Computed values

## Ni0.875Cu0.125WO4 [P2/c], random alloy
HSE06 results
computed band gap: 3.23 eV

## Dy₀.₀₄₂Ga₁.₉₅₈O₃ [C2/m], randomly mixed alloy
HSE06 results
remark: 4f levels left out
computed band gap: 4.18 eV

## La2Bi0.267Te0.733O2 [I4/mmm], random alloy
HSE06 results
computed band gap: 0.87 eV

## Mg₂Ge₀.₇₄₃Si₀.₂₅₇ [Fm-3m], randomly mixed alloy
HSE06 results
computed band gap: 0.52 eV

## In0.933Ru0.067Sb [F-43m], random alloy
HSE06 results
computed band gap: 0.54 eV

## pyrochlore lanthanum stannate
r2SCAN results
computed band gap: 3.52 eV
observed: band gap 4.5 eV (pyrochlore)

## SrW0.25Mo0.75O4 [I41/a], random alloy
HSE06 results
computed band gap: 5.32 eV

## Ce₀.₁₂₅Zr₀.₈₇₅O₂ [P2₁/c], randomly mixed alloy
HSE06 results
computed band gap: 3.83 eV

## Ac₂SnI₂ [R-3m]
r2SCAN+rVV10 results
computed band gap: 0.57 eV

## CaCr(PO₄)₂ [C2/m]
r2SCAN results
computed band gap: 0.47 eV

## ScHf₂Fe₃ [P4/mmm]
r2SCAN results
computed band gap: 0.00 eV

## CoMn₄O₈ [C2/m]
r2SCAN results
computed band gap: 0.00 eV

## C₅H₃Br₂HgI₂N [C2/c]
r2SCAN+rVV10 results
computed band gap: 2.57 eV

## Sr₀.₁₀₈Ca₀.₈₉₂O [Fm-3m], randomly mixed alloy
HSE06 results
computed band gap: 5.23 eV

## LaH₂I [R-3m]
r2SCAN+rVV10 results
computed band gap: 2.55 eV

## Fe₂VSe₄ [Cm]
r2SCAN+rVV10 results
computed band gap: 0.00 eV

## Ba₂VAsO₇ [P-1], randomly mixed alloy
HSE06 results
computed band gap: 5.25 eV

## Hf0.75Mo0.25O2 [P21/c], random alloy
HSE06 results
computed band gap: 2.58 eV

## Sb₀.₂₀₈Bi₁.₇₉₂S₃ [Pnma], randomly mixed alloy
HSE06 results
computed band gap: 1.93 eV

## Gd₂Sn₁.₅Ru₀.₅O₇ [Fd-3m], randomly mixed alloy
HSE06 results
computed band gap: 2.19 eV

## RuGe₀.₃₇₅Si₀.₆₂₅ [P2₁3], randomly mixed alloy
HSE06 results
computed band gap: 0.66 eV

## GaS₀.₃₇₅Se₀.₆₂₅ [P6₃/mmc], randomly mixed alloy
HSE06 results
computed band gap: 2.10 eV

## NbNiTe2 [P21/c]
r2SCAN+rVV10 results
computed band gap: 0.00 eV

## Na₈UO₆ [R-3]
r2SCAN+rVV10 results
computed band gap: 0.00 eV